First-principles data

- BaSrSiO4 [P21/m], neutral Sr vacancy, 28-atom cell: r2SCAN+D4 computed widest DOS gap near the Fermi level EF 4.922 eV, computed HOMO-LUMO gap 0.000 eV
- ordered Mg₀.₁₂₅Cd₀.₇₅Hg₀.₁₂₅Te [P1, No. 1], neutral V(Te) center (site 1 of 8), 32-atom supercell: TASK computed widest DOS gap near the Fermi level EF 1.540 eV, computed HOMO-LUMO gap 1.540 eV
- wurtzite CdSe, Nb(Cd) center, 12.5% Nb doping: HSE06 hybrid DFT (remark: doubtful: the moment doesn't fit the electron count, so bands are partly filled on this k-mesh) computed widest DOS gap near the Fermi level EF 1.042 eV, computed HOMO-LUMO gap 0.000 eV, total magnetic moment per cell 2.75 Bohr magnetons, max. atomic spin moment ms 1.841 Bohr magnetons [expt.: undoped CdSe (hexagonal, P63mc): band gap = 1.75 eV]
- AlNaSe₂ [C2/c, No. 15], Sb(Se) center, 1 out of 16: AM05 computed widest DOS gap near the Fermi level EF 1.756 eV, computed HOMO-LUMO gap 0.243 eV
- ordered In₀.₂₅Ga₀.₇₅P₀.₂₅As₀.₇₅ [R3m, No. 160]: HSE06 hybrid DFT computed widest DOS gap near the Fermi level EF 0.878 eV, computed HOMO-LUMO gap 0.878 eV
- orthorhombic LaO₃Y [Pnma, No. 62], Ce(La) center, 1 out of 8: HSE06 hybrid DFT (remark: doubtful) computed widest DOS gap near the Fermi level EF 4.053 eV
- Sr2CoNbO6 [Fm-3m], neutral Li interstitial, 40-atom cell: mBEEF (remark: doubtful: the cells may be in different spin or electronic states, so their differences needn't come from the stated change) computed widest DOS gap near the Fermi level EF 0.434 eV, computed HOMO-LUMO gap 0.000 eV
- Mg2Cd5STe6 [Cm], Br substituting for Te (site 5 of 6), 1 in 12: HSE06 hybrid DFT computed widest DOS gap near the Fermi level EF 1.408 eV, computed HOMO-LUMO gap 0.000 eV